- a-SiO2 with an OH site density of 4.1 sites/nm², bis(2,4-dimethylpentadienyl)ruthenium adsorbed on a full inhibitor layer of (dimethylamino)trimethylsilane (bound by SiMe3(NMe2) + H* → SiC3H9* + C2H7N; 2.8 per nm²), 1.45 nm² cell, gas at 10 Pa: transition-state theory on optB88-vdW//r2SCAN+rVV10 (remark: not checked against measurements; one patch of a glass that a learned potential made; the slab has a lower form; with estimated vibrations) log10 of the equilibrium fractional coverage by the intact molecule, ignoring reactions (250 °C) -7.8